Computed values

Crystal & Symmetry & Case & Method & Remark & Result \\
\hline
K2HfH6 & P-62m & +1% biaxial strain in the (0001) plane & HSE06 & - & calculated lowest direct bandgap 5.246 eV \\
cubic RhTi$_3$ & Pm$\bar{3}$m, no. 221 & - & PBEsol & without LO-TO splitting & maximum zone-center phonon frequency (no LO-TO splitting) 295 cm⁻¹ \\
tetragonal Ti$_2$MoPd & P4/mmm, no. 123 & - & LDA & - & calculated VBM–CBM gap 0.00 eV \\
orthorhombic ordered LaSe$_{0.5}$S$_{1.5}$ & Imm2, no. 44 & - & MN12-L & - & directional harmonic mean hole mass ⟨1/m$_h$*⟩⁻¹ 0.737 mₑ \\
orthorhombic Mo$_3$Mn$_3$Ir$_3$Si$_2$Ge & Imm2, no. 44 & - & PBEsol & - & net spin moment 0.54 μB/atom \\
SrCaYAgSe4 & P2/m & - & r2SCAN & - & ΔH$_f$ -1.85 eV atom⁻¹ \\
cubic NiLi$_7$ & Fm$\bar{3}$m, no. 225 & - & PBEsol & - & volume 15.8 Å^3/atom \\
CrAl & Cmcm & - & PBEsol & - & lowest q = 0 optical phonon frequency ν$_{opt}$ (minus sign if imaginary) -89.10 cm⁻¹ \\
orthorhombic Cd$_3$Hg$_3$Se$_2$Te$_4$ & C222, no. 21 & - & PBEsol+D3(BJ) & - & frequency of the highest optical mode at Γ in the computed cell 196.6 cm⁻¹ \\
tetragonal MgIn$_8$ & I4/mmm, no. 139 & - & PBEsol & - & bulk modulus B 44 GPa \\
tetragonal Mg$_3$SnTe$_4$ & P4/mmm, no. 123 & - & HSE12s & - & Voigt–Reuss–Hill shear modulus 30.38 GPa; Hill-averaged Young's modulus 75.47 GPa; c$_{11}$ 83.80 GPa; c$_{12}$ 37.35 GPa; c$_{13}$ 23.00 GPa; c$_{33}$ 105.0 GPa \\
monoclinic TiNb$_2$CN$_2$ & Cm, no. 8 & - & PBEsol & - & density 7.201 g/cm3; mean NN distance 2.180 Å; lattice parameter a 7.572 Å; lattice parameter b 2.950 Å; c-axis lattice parameter 5.818 Å; angle β between the conventional lattice vectors a and c 103.8 degrees \\